Computed values

According to DFT-r2SCAN, Ta2NiRu (Fm-3m) has a weight gain in the first step of aluminum uptake of 1.4 %. At the r2SCAN+rVV10 with HSE06 band edges level, a film of Ac (110) on B (11-20) (remark: this method failed a lab check: a barrier's change between two metals on one substrate) shows an Ec − EF at the interface of 1.68 eV and an EF − Ev at the interface of 0.370 eV. At the DFT-r2SCAN level, Ni2Si on ZnS(110) shows an interfacial energy of 1.26 J m-2. At the r2SCAN+rVV10 level, SnF₄ (001) grown on WSe₂ (0001), coincidence cell 2 shows a W_sep of 0.240 J m-2, a shortest interatomic distance across the interface of 3.01 Å and an interfacial dipole shift of 1.98 eV. At the r2SCAN+rVV10 level, Fm-3m Ag(100) on P6/mmm HfB2(10-11) shows a W_sep of 2.42 J m-2, a shortest interatomic distance across the interface of 2.25 Å and a contact potential difference Φ(Ag) − Φ(HfB₂) of -0.0333 eV. At the r2SCAN+rVV10 level, V₂O₅ (001) grown on CaSc₂O₄ (100) shows a W_sep of 0.465 J m-2, a shortest interatomic distance across the interface of 2.31 Å and an interfacial dipole shift of 2.38 eV. According to r2SCAN+rVV10, Sn (110) grown on monoclinic HfO₂ (111) has a shortest interatomic distance across the interface of 2.16 Å and an interfacial dipole shift of 0.290 eV. According to r2SCAN+rVV10 with HSE06 band edges, cubic CdS (110) covered by CuAlTe₂ (110) has an Ev(CuAlTe₂) - Ev(CdS) of 1.48 eV and an Ec(CuAlTe₂) - Ec(CdS) of 1.48 eV. According to r2SCAN+rVV10 with HSE06 band edges, a bilayer with ZrS₂ on top of WSTe (remark: unreliable, as it has next to no gap; this method failed a lab check: barrier for holes) has an Ev(WSTe) - Ev(ZrS₂) of 1.77 eV. At the r2SCAN+rVV10 level, Pt (111) grown on t-HfO₂ (101) (remark: this method failed a lab check: work of separation) shows a W_sep of 1.36 J m-2. According to DFT-r2SCAN, trigonal HfTaNb₂P₃S (P3m1, No. 156) has a bulk modulus B0 of 183 GPa. According to r2SCAN+rVV10, Y₂C (10-14) grown on CaS (100) (remark: this method failed a lab check: work of separation) has a W_sep of 0.602 J m-2. At the DFT-r2SCAN level, Ho2Pt3Al9 (Cmcm) shows a volume per atom of 17 Å3/atom. At the r2SCAN+rVV10 level, C2/c LaNbO4(010) on I41/amd TiO2(101) shows a W_sep of 1.17 J m-2, a shortest interatomic distance across the interface of 1.99 Å and an interfacial dipole shift of -1.01 eV. At the r2SCAN+rVV10 with HSE06 band edges level, SiB₃ (010) covered by SrCN₂ (11-20) shows an Ev(SrCN₂) - Ev(SiB₃) of -1.01 eV and an Ec(SrCN₂) - Ec(SiB₃) of 1.21 eV. At the r2SCAN+rVV10 level, TaO₂ (100) grown on BeTe (110) (remark: this method failed a lab check: work of separation) shows a W_sep of 0.546 J m-2.